First-principles data

When a (001)-oriented Ca5GeSi2 surface in I4/mcm is calculated with DFT (PBEsol), the surface energy is 0.89 J/m2.

When α-Li3BN2 is calculated with HSE06 hybrid DFT, the magnetic moment is 0.00 μB/atom.

We ran r2SCAN+rVV10 on Rb2SiP2 in Ibam and found that its volume is 29.2 Å³/atom.

We ran HSEsol on CsEr2Cu3S5 in Cmcm (remark: 4f moments left out) and found that its magnetic moment is 0.00 μB/atom.

When Ag2HgGeTe3S in Cm is calculated with HSE06 hybrid DFT, the calculated least direct gap is 0.75 eV.

When RbK2Ho(PO4)2 in P-3m1 is calculated with r2SCAN meta-GGA, the formation energy is -2.83 eV/atom.

We ran r2SCAN meta-GGA on a (321)-oriented Nb3Au surface in Pm-3n and found that its work function is 3.92 eV.

When Al2SiSe in I-42d is calculated with r2SCANh, the calculated band gap is 1.89 eV.

We ran strained cells' stresses (r2SCAN+rVV10) on CaI2 in P-3m1 and found that its longitudinal modulus, as AMSET was given it is 25 GPa.

When Ca2In3Sn3 in R-3m is calculated with r2SCAN meta-GGA, the density is 6.16 g/cm³, the energy above competing phases is 54 meV/atom, the cohesive energy is 3.01 eV/atom and the states at Fermi level is 0.37 per eV per atom.

When SrDy2O4 in Pnma is calculated with r2SCAN meta-GGA, the shear modulus is 69 GPa and the Young's modulus is 175 GPa.

When a (10-11)-oriented Pr3Rh7Pd2 surface in R-3m is calculated with r2SCAN meta-GGA, the work function is 2.93 eV.